[r²SCAN] Pb2WO5 (C2/m): electron polaron level depth (E_CBM − ε_pol) = 1.89 eV, E_ST (electron) = 0.47 eV, energy gain from electron self-localization on a metal or metalloid atom = 0.47 eV
[r²SCAN] O₁₁Se₂V₂ (C2/c): electron polaron level depth (E_CBM − ε_pol) = 1.19 eV, E_ST (electron) = 0.50 eV
[r²SCAN] Bi₂₈Mo₂O₄₇ (P1): electron polaron level depth (E_CBM − ε_pol) = 1.46 eV, E_ST (electron) = 0.68 eV
[r²SCAN] Ba₃Nb₂O₉Sr (P6₃/m): electron polaron level depth (E_CBM − ε_pol) = 1.92 eV, E_ST (electron) = 0.80 eV, energy gain from electron self-localization on a metal or metalloid atom = 0.80 eV